First-principles data

Ba(SH)2 (space group P-3m1); HSE; calculated min. direct gap 4.66 eV
Mg2C3 (space group C2/m); HSE; calculated min. direct gap 3.10 eV
AgCdAlTe3 (space group Cm); HSE; calculated min. direct gap 1.34 eV
Li6O(AsO4)Cl (space group F-43m); HSE; calculated min. direct gap 5.87 eV